Computed values

HISS run on Ca3AsP2 (P-62m, #189), neutral phosphorus-site vacancy (V_P), 36-atom host supercell finished: calculated width of the largest electronic gap close to E_F = 0.832 eV, total spin magnetic moment of the cell = 1 μB, largest atomic spin magnetic moment = 0.095 μB
r2SCAN meta-GGA run on Zr6C3O2(110) surface (C2/m, #12), thickness t = 9.4 Å finished: surface formation energy = 2.6 J m⁻²